DFT results

compound	symmetry	system	method	remark	E_f [eV]
BaTe2	I4/mcm, No. 140	neutral Te-site vacancy, Ba-rich case, periodic cell with 24 atoms	PBE+D4	doubtful: it includes the strain energy of another functional's geometry	-1.69
Si4GeC3	P-43m	neutral Si vacancy, 32-atom cell, from the pure elements	MACE-MPA-0 (machine-learned potential)	-	0.72
Sc7AlN8	Cmmm	neutral Al-on-Sc antisite (site 3 of 3), 32-atom cell, from the pure elements	DFT-LDA	-	2.24
ordered InGa0.5Al0.5O3	P-6m2, No. 187	neutral O-site vacancy (next to 1 Ga and 3 In), 30 atoms per supercell, pure elements as reference	DFT-LDA	doubtful: it includes the strain energy of another functional's geometry	4.78
Ti4HgPbC2	P-6m2, No. 187	neutral Ti-site vacancy (site 2 of 2), 32 atoms per supercell, pure elements as reference	MACE-MPA-0 (machine-learned potential)	-	3.87
TaMoSSe3	P3m1, No. 156	neutral Se-site vacancy (site 2 of 3), 24 atoms per supercell, pure elements as reference	rev-vdW-DF2	doubtful: it includes the strain energy of another functional's geometry	3.08
LiBeAs	P4/nmm, No. 129	neutral As-site vacancy, 48 atoms per supercell, pure elements as reference	PET-OMat-S (machine-learned potential)	-	2.74
Ti4GaAl3	Cmmm	neutral Al vacancy (next to 3 Al, 1 Ga and 8 Ti), 32-atom cell, from the pure elements	GGA-PBE	doubtful: it includes the strain energy of another functional's geometry	2.49
PtNiCuAl3	I4/mmm, No. 139	neutral Cu-site vacancy, 24 atoms per supercell, pure elements as reference	MACE-MPA-0 (machine-learned potential)	-	0.06
In5GaPAs5	P3m1, No. 156	neutral As antisite on the In site (site 5 of 5), 36 atoms per supercell, pure elements as reference	GGA-PBEsol	-	1.60
Hf8N5	P-4m2, No. 115	neutral O at an interstitial site, Hf-rich case, periodic cell with 26 atoms	r2SCAN+rVV10	doubtful: it includes the strain energy of another functional's geometry	-5.03
WCrB8	C2/m, No. 12	neutral B-site vacancy (site 3 of 4), 30 atoms per supercell, pure elements as reference	GGA-PBE	-	2.80
Pb2CdSn3Te6	P4/mmm, No. 123	neutral Cd antisite on the Te site (next to 1 Cd, 1 Pb and 4 Sn), 24 atoms per supercell, pure elements as reference	PET-OMat-S (machine-learned potential)	-	1.28
Bi2InSbTe6	-	neutral Sb antisite on the Bi site (site 1 of 2) in a sheet, 20 atoms per supercell, pure elements as reference	GGA-PBEsol	-	0.22
RuCuAl4	R-3m	neutral Ru vacancy, 24-atom cell, from the pure elements	r2SCAN meta-GGA	-	1.83
Li3TaO4	Pmn2_1, No. 31	neutral Ta self-interstitial, 32 atoms per supercell, pure elements as reference	SevenNet-l3i5+D3(BJ) (machine-learned potential)	-	6.01
ordered In2.5Al0.5NSb2	Pm, No. 6	neutral N-site vacancy (site 1 of 2), 24 atoms per supercell, pure elements as reference	MACE-MPA-0 (machine-learned potential)	-	-0.10
ordered Mg0.25Cd0.25Zn0.5S	P3m1, No. 156	neutral S self-interstitial, referenced to the elemental phases, 32 atoms per supercell, biaxial ε∥ = +1.5% in (0001)	SevenNet-0+D3(BJ) (machine-learned potential)	doubtful	1.06
ordered In0.5Ga0.25Al0.25N	Pm, No. 6	neutral Al-site vacancy, 32 atoms per supercell, pure elements as reference	r2SCAN meta-GGA	-	9.42
ordered Hf0.75Ti0.25S2	P2/m, No. 10	neutral Ti self-interstitial, 24 atoms per supercell, pure elements as reference	MACE-MPA-0+D3(BJ) (machine-learned potential)	-	-2.43
W3MoS2Se6	Pm	neutral W vacancy (site 1 of 3), 24-atom cell, from the pure elements	PBE+D3(BJ)	-	4.98
InGa2AlSb4	Pmm2	neutral Al interstitial, under -2.25% of biaxial strain in the (100) plane ({100} on the underlying tetragonal axes), 32-atom cell, from the pure elements	r2SCAN meta-GGA	doubtful: it includes the strain energy of another functional's geometry	2.66
ScInSi2O7	C2, No. 5	neutral O-site vacancy (site 3 of 4), 33 atoms per supercell, pure elements as reference	GGA-PBEsol	-	5.31
ordered Cd0.5Hg0.5Se0.25Te0.75	R3m, No. 160	neutral Cd-site vacancy (next to 4 Te), 32 atoms per supercell, pure elements as reference	GGA-PBE	-	2.31
IrPt7	Cmmm, No. 65	neutral Pt-site vacancy (site 2 of 3), Pt-rich case, periodic cell with 32 atoms	GGA-PBEsol	-	1.00
MnS	I-4m2, No. 119	neutral N at an interstitial site, Mn-rich case, periodic cell with 32 atoms	r2SCAN meta-GGA	-	1.95
Si4Ge3C	P-43m, No. 215	neutral O at an interstitial site, 32 atoms per supercell, pure elements as reference	MACE-MPA-0 (machine-learned potential)	doubtful	-1.49
ordered In0.5Ga0.25Al0.25Sb	P1, No. 1	neutral Al-site vacancy, 32 atoms per supercell, pure elements as reference	rev-vdW-DF2	doubtful: it includes the strain energy of another functional's geometry	2.05
Ca2Si3C	R32, No. 155	neutral Ca-site vacancy (next to 2 C, 6 Ca and 12 Si), 24 atoms per supercell, pure elements as reference	DFT-LDA	doubtful: it includes the strain energy of another functional's geometry	2.59
Sc4InAl3N8	C2/m	neutral H interstitial, 48-atom cell, from the pure elements	revPBE	doubtful: it includes the strain energy of another functional's geometry	1.73
BeHgZn2Te4	Pm, No. 6	neutral Be-site vacancy, 32 atoms per supercell, pure elements as reference	r2SCAN+rVV10	doubtful: it includes the strain energy of another functional's geometry	1.74
ordered Al0.25Ga0.75P0.25As0.5Sb0.25	P1, No. 1	neutral P-site vacancy, 32 atoms per supercell, pure elements as reference	PET-OMat-S (machine-learned potential)	-	3.08